{"compound": "Ba2MnPuS5", "space_group": "Cmc21", "method": "r²SCAN+rVV10", "magnetization M [μB per atom]": 0.0}